formula	space group	system	theory	result
orthorhombic ordered Ta0.25Nb0.75Mo	Pmmm, no. 47	substitutional Pb on the Mo site (Pb_Mo) (next to 4 Nb and 4 Ta), site fraction 1/16	r²SCAN	unit-cell edge length a 3.229 Å; unit-cell edge length b 4.587 Å; c 9.142 Å; average bond length at the dopant site (8 nearest neighbors) 2.895 Å; relative variation of the volume per atom 1.538 %
monoclinic In1 Ta4	C2/m, no. 12	-	r²SCAN	unit-cell edge length a 13.67 Å; unit-cell edge length b 4.761 Å; c 2.889 Å; mass density 14.92 g/cm3; ⟨dNN⟩ 2.771 Å; interaxial angle β in the conventional cell 96.92 °
La3Y12Sc	P4/mmm	-	PBEsol	unit-cell edge length a 4.994 Å; c 19.98 Å
SrAuAs	P63/mmc	-	r²SCAN	unit-cell edge length a 4.490 Å; c 8.516 Å
PtAgCuAl3	Pmm2	-	r²SCAN	unit-cell edge length a 4.156 Å; unit-cell edge length b 4.167 Å; c 5.927 Å
Ag2Sn3GeTe6	P-1	-	r²SCAN	unit-cell edge length a 4.303 Å; unit-cell edge length b 8.606 Å; c 9.628 Å
monoclinic Al4 C5 Zr2	C2/m, no. 12	substitutional Br on the C site (Br_C) (next to 6 Zr), site fraction 1/15	r²SCAN	unit-cell edge length a 5.876 Å; unit-cell edge length b 3.393 Å; c 13.99 Å; average bond length at the dopant site (6 nearest neighbors) 2.668 Å; relative variation of the volume per atom 4.359 %
Mo3Zn2N	P4132	-	r²SCAN	unit-cell edge length a 6.770 Å
Hf3ZrSe3Te5	P3m1	I substituting for Te (site 1 of 5), 1 in 20	r²SCAN+D3(BJ)	unit-cell edge length a 3.891 Å; c 26.33 Å; average bond length at the dopant site (3 nearest neighbors) 2.990 Å; relative variation of the volume per atom -0.062 %
cubic perovskite strontium metasilicate	-	substitutional Er on the Sr site (Er_Sr), 25% Er-doped	PBEsol	unit-cell edge length a 3.658 Å; average bond length at the dopant site (12 nearest neighbors) 2.561 Å; relative variation of the volume per atom 0.534 %
Ba3RuN3	P63/m	-	r²SCAN	unit-cell edge length a 8.225 Å; c 5.511 Å
orthorhombic Br7 Cs1 Y2	Cmmm, no. 65	-	r²SCAN	unit-cell edge length a 8.969 Å; unit-cell edge length b 14.51 Å; c 5.594 Å; mass density 3.970 g/cm3; ⟨dNN⟩ 2.952 Å; mean separation ⟨d⟩ between yttrium and its 7 closest neighbors 2.871 Å
monoclinic Co1 S4 Zr2	Cm, no. 8	-	PBEsol	unit-cell edge length a 13.01 Å; unit-cell edge length b 3.579 Å; c 6.197 Å; mass density 4.802 g/cm3; ⟨dNN⟩ 2.324 Å; interaxial angle β in the conventional cell 117.6 °
hexagonal Al1 N2 Ru1 Ti4	P-6m2, no. 187	-	r²SCAN	unit-cell edge length a 2.954 Å; c 13.34 Å; mass density 5.724 g/cm3; ⟨dNN⟩ 2.243 Å; min. internuclear distance 2.071 Å
triclinic S5 Se5 Sn3 Zr2	P1, no. 1	substitutional P on the S site (P_S) (site 1 of 5), site fraction 1/10	r²SCAN+D3(BJ)	unit-cell edge length a 3.752 Å; unit-cell edge length b 5.938 Å; c 16.54 Å; average bond length at the dopant site (3 nearest neighbors) 2.595 Å; relative variation of the volume per atom -1.511 %
rhombohedral C3 Hf5 N4 Ti2	R3m, no. 160	substitutional Zr on the Hf site (Zr_Hf) (site 5 of 5), 6.67% Zr-doped	r²SCAN	unit-cell edge length a 3.188 Å; c 54.40 Å; average bond length at the dopant site (6 nearest neighbors) 2.309 Å; relative variation of the volume per atom 0.204 %
triclinic Fe1 P4 Si4	P1, no. 1	-	r²SCAN	unit-cell edge length a 4.868 Å; unit-cell edge length b 5.540 Å; c 6.056 Å
orthorhombic barium titanate (BaTiO3)	C222_1, no. 20	substitutional Pt on the Ti site (Pt_Ti) (site 1 of 2), site fraction 1/6	PBEsol	unit-cell edge length a 5.701 Å; unit-cell edge length b 9.871 Å; c 13.87 Å; average bond length at the dopant site (6 nearest neighbors) 2.004 Å; relative variation of the volume per atom -0.065 %
rhombohedral Al1 Lu1 Mg1 O4	R3m, no. 160	-	r²SCAN	unit-cell edge length a 3.350 Å; c 24.75 Å
tetragonal Ga1 Mn1 Rh2	P4/mmm, no. 123	substitutional In on the Ga site (In_Ga), site fraction 1/8	r²SCAN	unit-cell edge length a 4.269 Å; c 3.049 Å; average bond length at the dopant site (8 nearest neighbors) 2.689 Å; relative variation of the volume per atom 1.499 %
monoclinic Al4 Co1 Cu2	Cm, no. 8	-	PBEsol	unit-cell edge length a 8.827 Å; unit-cell edge length b 2.740 Å; c 7.658 Å; mass density 5.282 g/cm3; ⟨dNN⟩ 2.471 Å; interaxial angle β in the conventional cell 93.89 °
trigonal Ag1 Al6 Cu3	P3m1, no. 156	substitutional Si on the Al site (Si_Al) (site 2 of 6), site fraction 1/18	r²SCAN	unit-cell edge length a 4.145 Å; c 10.32 Å; average bond length at the dopant site (8 nearest neighbors) 2.676 Å; relative variation of the volume per atom 0.297 %
monoclinic Cs2 Hg2 Sn1 Te4	C2/m, no. 12	-	HSE06	unit-cell edge length a 17.40 Å; unit-cell edge length b 4.737 Å; c 8.947 Å; mass density 6.155 g/cm3; ⟨dNN⟩ 3.100 Å; interaxial angle β in the conventional cell 108.5 °
orthorhombic ordered Ta0.5Nb0.5Mo	Cmm2, no. 35	-	r²SCAN	unit-cell edge length a 3.202 Å; unit-cell edge length b 4.629 Å; c 9.027 Å; mass density 11.56 g/cm3; ⟨dNN⟩ 2.714 Å; min. internuclear distance 2.670 Å
orthorhombic Al1 As2 Ga7 P6	Cmm2, no. 35	substitutional Te on the As site (Te_As), site fraction 1/4	r²SCAN	unit-cell edge length a 7.886 Å; unit-cell edge length b 7.863 Å; c 11.00 Å; average bond length at the dopant site (4 nearest neighbors) 2.660 Å; relative variation of the volume per atom 2.005 %
monoclinic C1 Hf2 N2 Nb2	C2, no. 5	substitutional B on the C site (B_C), site fraction 1/5	r²SCAN	unit-cell edge length a 6.352 Å; unit-cell edge length b 8.982 Å; c 4.448 Å; average bond length at the dopant site (6 nearest neighbors) 2.267 Å; relative variation of the volume per atom 0.654 %
trigonal B6 Hf2 Sc1	P-31m, no. 162	substitutional Zr on the Hf site (Zr_Hf), site fraction 1/12	r²SCAN	unit-cell edge length a 5.438 Å; c 3.491 Å; average bond length at the dopant site (12 nearest neighbors) 2.526 Å; relative variation of the volume per atom 0.257 %
tetragonal C2 Si1 Ta2 V1	I4mm, no. 107	-	r²SCAN	unit-cell edge length a 2.997 Å; c 17.38 Å
monoclinic Al1 Cu4 Ga3 O8	P2/m, no. 10	substitutional In on the Ga site (In_Ga) (site 2 of 3), site fraction 1/6	r²SCAN	unit-cell edge length a 5.181 Å; unit-cell edge length b 2.978 Å; c 11.40 Å; average bond length at the dopant site (6 nearest neighbors) 2.116 Å; relative variation of the volume per atom 3.289 %
hexagonal Hf2 N2 Se1	P6_3/mmc, no. 194	substitutional P on the N site (P_N), site fraction 1/16	HSE06	unit-cell edge length a 3.663 Å; c 13.20 Å; average bond length at the dopant site (4 nearest neighbors) 2.392 Å; relative variation of the volume per atom 2.947 %
rhombohedral Ag3 Cu4	R3, no. 146	substitutional Li on the Cu site (Li_Cu) (site 1 of 2), 6.25% Li-doped	r²SCAN	unit-cell edge length a 7.158 Å; c 6.670 Å; average bond length at the dopant site (12 nearest neighbors) 2.720 Å; relative variation of the volume per atom 0.329 %
monoclinic ordered Mg0.2Zn0.8	C2/m, no. 12	substitutional Al on the Zn site (Al_Zn) (site 1 of 2), site fraction 1/24	PBEsol	unit-cell edge length a 8.662 Å; unit-cell edge length b 4.052 Å; c 6.129 Å; average bond length at the dopant site (12 nearest neighbors) 2.812 Å; relative variation of the volume per atom 0.635 %